First-principles data

hydrogenated amorphous carbon (a-C:H) with 36% H (modelled as C96H54), one NO molecule, at one cell's lowest site, centred 1.66 Å from the nearest atom of the undisturbed glass, closest contact O to H 1.96 Å, at rest
functional: r2SCAN+rVV10
remark: the glass is a bond-switching model; the search can miss sites where the gas takes an electron or reacts
atoms-in-molecules (AIM) net molecular charge: -0.28 e
molecular spin population as a fraction of that of the isolated molecule: 1
guest molecule bond length: 1.191 Å
maximum displacement magnitude among the glass matrix atoms: 0.91 Å
distortion energy of the glass matrix: 0.22 eV

the reaction Ir(CH2CCH2)* → Ir* + CH2CCH2* on Ir(211)
functional: rev-vdW-DF2
r(Ir···C) of the scissile bond in the transition structure: 2.74 Å
absolute value of the transition-state imaginary frequency, frozen slab: 243 1/cm
net atomic Bader charges summed over the adsorbate in the transition state: -0.20 e
ZPE correction to the forward barrier: 0.00 eV

gas-phase dissociative ionization e⁻ + Ir(MeCp)(C2H4) → Ir(C2H4)⁺ + MeCp + 2 e⁻
functional: PBE0-D3(BJ)//ωB97X-D3(BJ)
remark: not checked against measurements
thermochemical threshold at 0 K: 11.40 eV

shorted MIM structure with TiC(001) plates and a (001)-oriented P4mm KNbO3 insulator, 16 cation planes thick, ending in NbO2 below and KO above, rock-salt TiC strained to fit the film, abrupt single-domain model, polarized toward the top interface
functional: TASK on r2SCAN+rVV10 geometries
remark: the same calculation in HSE06 missed its lab check; the electrode is strained by up to 8.1%; sensitive to the k-mesh; carriers spilled into the film in r2SCAN+rVV10, so barriers and fields reflect a pinned band edge, not the interface
conduction-band offset from the electrode Fermi level (P away from the interface): 0.18 eV
n-type Schottky barrier with polarisation pointing towards the interface: -0.55 eV
hole barrier Φh at the interface with negative bound polarization charge: 2.25 eV
hole barrier Φh at the interface with positive bound polarization charge: 2.99 eV